Calculated properties

hcp Ag (P63/mmc); SevenNet-0 (machine-learned potential); lowest optical phonon at the zone centre (negative if imaginary) 59.07 cm⁻¹
Ta3VO10 (Amm2); PET-OMat-S (machine-learned potential); volume 17 Å³/atom
NiTi (R-3m); r2SCAN (remark: doubtful: it relaxed to a cell whose proportions differ from the given one's by over 8%); density of states within about 0.2 eV of the Fermi level 0.809 states/eV per atom; mean Fermi velocity 2.160 10⁵ m/s; energy relative to the CsCl type structure 262.8 meV/atom
MoSSe (#164); GFN1-xTB (tight binding) (remark: doubtful: it relaxed to a cell whose proportions differ from the given one's by over 8%); bulk modulus 47 GPa
ordered Hf0.75Zr0.25O2 (#111), (001) biaxial strain, ε = +0.8%; PBE; lattice constant a 5.142 Å; lattice constant c 5.234 Å; density 9.054 g/cm³; mean distance to the nearest neighbour 2.082 Å; shortest distance from Zr to its first shell of neighbours 2.087 Å; longest distance from Zr to its first shell of neighbours 2.087 Å
VAg4O4 (#82); LDA (remark: doubtful); density of states within about 0.2 eV of the Fermi level 0.231 states/eV per atom
Ti2PbSrO6 (#107); MACE-MPA-0 (machine-learned potential) (remark: without LO-TO splitting); top optical phonon 793 cm-1
ordered Cs2Hg0.5Cd0.5Te (#166), (0001) biaxial strain, ε = +1%; PBE; energy relative to the unstrained cell 0.573 meV/atom; mean in-plane stress, positive in tension 0.232 GPa